{"compound": "As1 F5 O1 Rb2", "space_group": "No. 107", "method": "SevenNet-l3i5 (machine-learned potential)", "formation energy [eV atom⁻¹]": -2.38}
{"compound": "MnP-type nickel monosilicide", "system": "+1% equibiaxial strain in (100)", "method": "GFN1-xTB (tight binding)", "remark": "doubtful: it relaxed to a cell whose proportions differ from the given one's by over 8%", "frequency of the lowest Γ-point optical mode (negative values denote imaginary frequencies) [cm⁻¹]": 69.37}